crystal & space group & functional & remark & excess enthalpy over a mechanical mixture of R3 Ga$_{8}$NAs$_{7}$ and R3 In$_{8}$NAs$_{7}$ [meV/atom] \\
\hline
In$_{6}$Ga$_{2}$NAs$_{7}$ & P1 & HSE06 & doubtful: it includes the strain energy of another functional's geometry & 24.80 \\
In$_{5}$Ga$_{3}$NAs$_{7}$ & R3 & r2SCAN0 & doubtful: it includes the strain energy of another functional's geometry & 51.56 \\